Computed values

At the HSE level, the (110) facet of tetragonal Al₂CoIr in P4/mmm, No. 123 (4.1 Å thick) shows a density of states N(E) averaged over approximately EF ± 0.2 eV of 0.333 states/eV per atom, a spin polarisation of the electronic states near the Fermi level of 6.43 % and a largest single-site spin moment (m_max) of 1.799 μB.